DFT results

DFT (r2SCAN) predicts that Ti8PdSn2 (No. 12) has an electrons per atom (filled shells, Ti 3d) of 2.9, a band centre from the Fermi level (filled shells, Ti 3d) of -1.32 eV, an electrons per atom (filled shells, Pd 4d) of 9.2, a band centre from the Fermi level (filled shells, Pd 4d) of -3.79 eV, an electrons per atom (filled shells, Sn 5s) of 1.4 and a band centre from the Fermi level (filled shells, Sn 5s) of -8.21 eV.
DFT (r2SCAN) gives Mg2NiPd (No. 225) an electrons per atom (filled shells, Ni 3d) of 9.1, a band centre from the Fermi level (filled shells, Ni 3d) of -1.55 eV, an electrons per atom (filled shells, Pd 4d) of 9.6 and a band centre from the Fermi level (filled shells, Pd 4d) of -3.53 eV.
r2SCAN+rVV10 predicts that C6H8Cl8N4Pt (No. 58) has an electrons per atom (filled shells, Pt 5d) of 8.0, a band centre from the valence band top (filled shells, Pt 5d) of -3.26 eV, an electrons per atom (filled shells, C 2p) of 2.5, a band centre from the valence band top (filled shells, C 2p) of -5.13 eV, an electrons per atom (filled shells, N 2p) of 3.6 and a band centre from the valence band top (filled shells, N 2p) of -6.56 eV.
DFT (r2SCAN) gives AgBiPdF6 (P42nm) an electrons per atom (filled shells, Ag 4d) of 9.9, a band centre from the valence band top (filled shells, Ag 4d) of -0.92 eV, an electrons per atom (filled shells, Bi 6s) of 1.9, a band centre from the valence band top (filled shells, Bi 6s) of -8.69 eV, an electrons per atom (filled shells, Bi 6p) of 0.9 and a band centre from the valence band top (filled shells, Bi 6p) of -5.51 eV.
DFT (r2SCAN) predicts that Ti2AlSn3 (Amm2) has an electrons per atom (filled shells, Sn 5p) of 2.8 and a band centre from the Fermi level (filled shells, Sn 5p) of -3.45 eV.
DFT (r2SCAN) gives Y3Rh2Ga3 (No. 63) an electrons per atom (filled shells, Y 4d) of 1.9, a band centre from the Fermi level (filled shells, Y 4d) of -2.06 eV, an electrons per atom (filled shells, Rh 4d) of 8.4, a band centre from the Fermi level (filled shells, Rh 4d) of -2.43 eV, an electrons per atom (filled shells, Ga 4s) of 1.2 and a band centre from the Fermi level (filled shells, Ga 4s) of -6.58 eV.
DFT (r2SCAN) predicts that La4Ru2Cu (No. 8) has an electrons per atom (filled shells, Cu 3d) of 9.7 and a band centre from the Fermi level (filled shells, Cu 3d) of -3.18 eV.
DFT (r2SCAN) predicts that RbRa4O5 (No. 12) has an electrons per atom (filled shells, Rb 4p) of 6.0, a band centre from the Fermi level (filled shells, Rb 4p) of -10.44 eV, an electrons per atom (filled shells, O 2p) of 5.3 and a band centre from the Fermi level (filled shells, O 2p) of -1.04 eV.
r2SCAN+rVV10 gives SrMg2BiSb (No. 156) an electrons per atom (filled shells, Sb 5p) of 5.0 and a band centre from the valence band top (filled shells, Sb 5p) of -1.99 eV.
r2SCAN+U gives alpha-NaMnO2 (No. 12) an electrons per atom (filled shells, Mn 3d) of 4.9, a band centre from the valence band top (filled shells, Mn 3d) of -3.37 eV, an electrons per atom (filled shells, O 2p) of 5.2 and a band centre from the valence band top (filled shells, O 2p) of -2.97 eV.
r2SCAN+rVV10 gives TlCeMgS3 (Pnma) an electrons per atom (filled shells, Tl 6s) of 1.9, a band centre from the valence band top (filled shells, Tl 6s) of -5.24 eV, an electrons per atom (filled shells, Tl 6p) of 0.9, an electrons per atom (filled shells, Ce 5d) of 1.7, an electrons per atom (filled shells, Ce 4f) of 1.2 and a band centre from the valence band top (filled shells, Ce 4f) of -0.30 eV.
DFT (r2SCAN) gives TbZnSn2 (No. 129) an electrons per atom (filled shells, Tb 5d) of 2.5, a band centre from the Fermi level (filled shells, Tb 5d) of -2.32 eV, an electrons per atom (filled shells, Zn 3d) of 10, a band centre from the Fermi level (filled shells, Zn 3d) of -7.74 eV, an electrons per atom (filled shells, Sn 5s) of 1.5 and a band centre from the Fermi level (filled shells, Sn 5s) of -7.35 eV.
DFT (r2SCAN) gives La2Pd4AgSi3 (No. 115) an electrons per atom (filled shells, Ag 4d) of 9.8, a band centre from the Fermi level (filled shells, Ag 4d) of -5.10 eV, an electrons per atom (filled shells, Si 3p) of 2.9 and a band centre from the Fermi level (filled shells, Si 3p) of -3.04 eV.
DFT (r2SCAN) gives Tl2YNpO8 (No. 65) an electrons per atom (filled shells, Tl 6s) of 0.8, a band centre from the valence band top (filled shells, Tl 6s) of -5.28 eV, an electrons per atom (filled shells, Tl 6p) of 0.7, a band centre from the valence band top (filled shells, Tl 6p) of -3.08 eV, an electrons per atom (filled shells, Y 4d) of 1.1 and a band centre from the valence band top (filled shells, Y 4d) of -2.65 eV.
r2SCAN+rVV10 gives Cs2PdI2Cl2 (Pmm2) an electrons per atom (filled shells, Cl 3p) of 5.6 and a band centre from the valence band top (filled shells, Cl 3p) of -2.39 eV.
r2SCAN+rVV10 predicts that LaPuNBr3 (C2/m) has an electrons per atom (filled shells, Pu 5f) of 5.2, a band centre from the valence band top (filled shells, Pu 5f) of -0.85 eV, an electrons per atom (filled shells, N 2p) of 3.9, a band centre from the valence band top (filled shells, N 2p) of -2.63 eV, an electrons per atom (filled shells, Br 4p) of 5.2 and a band centre from the valence band top (filled shells, Br 4p) of -3.86 eV.
r2SCAN+U gives Tl2PbNpI8 (No. 10) an electrons per atom (filled shells, Tl 6s) of 2.0, a band centre from the valence band top (filled shells, Tl 6s) of -4.12 eV, an electrons per atom (filled shells, Tl 6p) of 0.9, an electrons per atom (filled shells, Pb 6s) of 2.0, a band centre from the valence band top (filled shells, Pb 6s) of -7.28 eV and an electrons per atom (filled shells, Pb 6p) of 1.5.
r2SCAN+U gives Cd2MnPuO6 (No. 148) an electrons per atom (filled shells, Pu 5f) of 4.8, a band centre from the valence band top (filled shells, Pu 5f) of -1.54 eV, an electrons per atom (filled shells, O 2p) of 4.9 and a band centre from the valence band top (filled shells, O 2p) of -3.00 eV.
DFT (r2SCAN) gives Y2CoPt3Ge4 (P-4m2) an electrons per atom (filled shells, Ge 4s) of 1.4, a band centre from the Fermi level (filled shells, Ge 4s) of -9.43 eV, an electrons per atom (filled shells, Ge 4p) of 2.9 and a band centre from the Fermi level (filled shells, Ge 4p) of -4.02 eV.
DFT (r2SCAN) predicts that Sc2Rh4Pd2B (I4/mmm) has an electrons per atom (filled shells, B 2p) of 2.4 and a band centre from the Fermi level (filled shells, B 2p) of -4.68 eV.
DFT (r2SCAN) predicts that Hf2VGe2 (No. 127) has an electrons per atom (filled shells, Hf 5d) of 3.2, a band centre from the Fermi level (filled shells, Hf 5d) of -2.63 eV, an electrons per atom (filled shells, V 3d) of 3.9, a band centre from the Fermi level (filled shells, V 3d) of -1.51 eV, an electrons per atom (filled shells, Ge 4s) of 1.2 and a band centre from the Fermi level (filled shells, Ge 4s) of -9.71 eV.
DFT (r2SCAN) gives UPtIn (No. 189) an electrons per atom (filled shells, In 5s) of 1.0, a band centre from the Fermi level (filled shells, In 5s) of -5.97 eV, an electrons per atom (filled shells, In 5p) of 2.0 and a band centre from the Fermi level (filled shells, In 5p) of -2.84 eV.
DFT (r2SCAN) gives ZrNiAs (No. 62) an electrons per atom (filled shells, As 4p) of 3.8 and a band centre from the Fermi level (filled shells, As 4p) of -4.89 eV.
DFT (r2SCAN) gives Sc3Ru2 (I4/mmm) an electrons per atom (filled shells, Sc 3d) of 1.8, a band centre from the Fermi level (filled shells, Sc 3d) of -1.78 eV, an electrons per atom (filled shells, Ru 4d) of 7.6 and a band centre from the Fermi level (filled shells, Ru 4d) of -1.96 eV.